When FeFr2Se2 in Ibam is calculated with r²SCAN+rVV10, the atomic volume is 36.0 Å³ per atom. When Ga2AuBaGe in I4mm is calculated with r²SCAN, the Ba 5p orbital occupancy per atom is 5.9, the occupied Ba 5p band center relative to the Fermi level is -13.56 eV, the Au 5d orbital occupancy per atom is 9.6, the occupied Au 5d band center relative to the Fermi level is -5.09 eV, the Ga 4s orbital occupancy per atom is 1.4 and the occupied Ga 4s band center relative to the Fermi level is -5.85 eV.